With DFT-PBEsol, we obtain for tetragonal ordered Ba0.5Sr0.5AuSF in P4mm a computed smallest direct gap of 0.402 eV.
With WC, we obtain for orthorhombic La8IrRuZn6 in Cmmm (3 GPa) a computed band gap of 0.00 eV.
Calculations on orthorhombic ordered Mn2FeIn0.5Ga0.5 in Pmmm with PBEsol+DMFT yield a largest lasting moment of a d shell in the paramagnet of 2.782 μB and a largest instantaneous moment of a d shell of 3.143 μB.
With r2SCAN-L, we obtain for trigonal Hf2Zr3N4 in P-3m1 (-1.5% equibiaxial strain in (0001)) a volume of 13.0 Å³/atom.
Calculations on orthorhombic CrFCl2 in Immm (+2% biaxial strain parallel to (001), zero out-of-plane strain) with vdW-DF-C09 yield a net magnetic moment of 0.75 μB/atom.
With SOGGA, we obtain for Ni8Zn in I4/mmm a net magnetic moment of 0.40 μB/atom.
Calculations on PbMg2Zn2SeTe4 in Cm with DFT-PBEsol yield a hole mass (harmonic mean over directions) of 0.586 m_e.
With DFT (r2SCAN), we obtain for cubic Ta7Ni in Im-3m (+1.5% equibiaxial strain in (110)) a volume of 17.3 Å³/atom.